hexagonal Hf2GeN (P63/mmc), interstitial Si atom by r2SCAN => E_bind (single Si interstitial) -1.48 eV, ΔV_rel(Si_i) 12.1 Å3, difference in total cell magnetic moment (with minus without one interstitial Si atom) 0.00 μB
Hf7SiO16 (P1), interstitial Si by r2SCAN (remark: with the framework broken) => E_bind (single Si interstitial) -4.17 eV
high-temperature Ru2Ge3, interstitial Si atom by r2SCAN (remark: may include the filling of a band) => E_bind (single Si interstitial) -2.83 eV
orthorhombic HoNi2Al5 (Immm), interstitial Si atom by r2SCAN (remark: 4f moments left out) => E_bind (single Si interstitial) -1.49 eV, ΔV_rel(Si_i) 16.5 Å3, difference in total cell magnetic moment (with minus without one interstitial Si atom) 0.00 μB
cubic Sr8Al7 (P213), interstitial Si atom by r2SCAN => E_bind (single Si interstitial) 0.17 eV, ΔV_rel(Si_i) 1.5 Å3, difference in total cell magnetic moment (with minus without one interstitial Si atom) -1.25 μB
orthorhombic InGaN2 (Pmc21), interstitial Si atom by r2SCAN (remark: with the framework broken) => E_bind (single Si interstitial) -4.93 eV
cubic Ni8Pd3As4 (Fm-3m), interstitial Si atom by r2SCAN => E_bind (single Si interstitial) -1.69 eV, ΔV_rel(Si_i) 21.5 Å3, difference in total cell magnetic moment (with minus without one interstitial Si atom) 0.00 μB
trigonal Ta6CN2 (P-31m), interstitial Si atom by r2SCAN (remark: with one N atom pushed out of its site, with the framework broken) => E_bind (single Si interstitial) -3.94 eV